DFT results

cubic CZr (Fm3̄m), Zn impurity, rich limits set by the pure elements or spontaneous vacancies, ignoring other compounds by PBEsol on r²SCAN geometries (remark: the same calculation in r2SCAN missed its lab check; this route is in doubt) → equilibrium activation energy of diffusion by Zr vacancies, from its most stable site (Zr-rich) 12.39 eV, equilibrium activation energy of diffusion by Zr vacancies, from its most stable site (C-rich) 9.48 eV
ZrB2 (P6/mmm), dissolved Ta, rich limits set by the pure elements or spontaneous vacancies, ignoring other compounds by DFT (r2SCAN) (remark: this method missed its lab check; may not be converged with the cell's size; this route is in doubt) → equilibrium activation energy of diffusion by Zr vacancies, from its most stable site (Zr-rich) 11.79 eV, equilibrium activation energy of diffusion by Zr vacancies, from its most stable site (B-rich) 8.59 eV